amorphous In-Ga-Zn-O (In:Ga:Zn = 1:4:1), Ga atom (bonded to 5 O; 2.42 Å from the defect) at interstitial H (charge -1; as a hydroxyl; nearest metals Ga at 2.4 Å, Ga at 2.7 Å, In at 2.8 Å, In at 3.0 Å and Ga at 3.1 Å) by LAK on r2SCAN geometries (remark: such values missed their lab check; a learned potential made the glass; metals trap two of the electrons, and in HSE06 such forms are almost never as stable as charge +1) → ⁷¹Ga quadrupole coupling C_Q (eQV_zz/h) 12.7 MHz
amorphous Ga2O3, Ga atom (bonded to 4 O; to 5 O without the defect; 2.88 Å from the defect) at an O vacancy holding two H (charge +2; as one H on metal and a hydroxyl; the missing O was bonded to 3 Ga; nearest metals Ga at 1.7 Å, Ga at 2.1 Å, Ga at 2.9 Å, Ga at 3.3 Å and Ga at 3.4 Å) by HSE06 on r2SCAN geometries (remark: such values missed their lab check; a learned potential made the glass; the sign means little, as η is near 1) → ⁷¹Ga quadrupole coupling C_Q (eQV_zz/h) 29.0 MHz